{"formula": "tantalum nitride", "sg": "No. 189", "case": "Ge in solid solution, rich limits set by the pure elements or spontaneous vacancies, ignoring other compounds", "xc": "PBEsol on r²SCAN geometries", "remark": "the same calculation in r2SCAN missed its lab check; may not be converged with the cell's size; this route is in doubt", "activation energy for Ta-vacancy-mediated diffusion at equilibrium under Ta-rich conditions, referenced to the most stable site [eV]": 7.48, "N-rich equilibrium activation enthalpy of diffusion via V_Ta, with its most stable site as the zero of energy [eV]": 4.79}